## free-standing (10-10) film of 3 cation layers cut from hexagonal (P-3m1) La2O3, Miller indices referred to a 3.9 × 3.9 × 6.1 Å cell, clean surface
r²SCAN on r²SCAN+rVV10 geometries results
remark: not checked against measurements
surface energy (mean of both faces): 1.45 J/m2
energy relative to the bulk hexagonal (P-3m1) phase: 722.2 meV per cation
magnitude of the difference between its faces' vacuum levels: 0.01 eV

## a free-standing (110) film of 8 cation layers cut from monoclinic (P21/c) ZrO2, at -3% biaxial strain, bare
r²SCAN+rVV10 results
remark: not checked against measurements
surface energy (mean of both faces, relative to the equally strained crystal): 1.90 J/m2
energy relative to the bulk monoclinic (P21/c) phase without strain: 601.5 meV per cation
energy of the equally strained crystal that it was cut from relative to the bulk monoclinic (P21/c) phase without strain: 64.3 meV per cation
magnitude of the difference between its faces' vacuum levels: 0.00 eV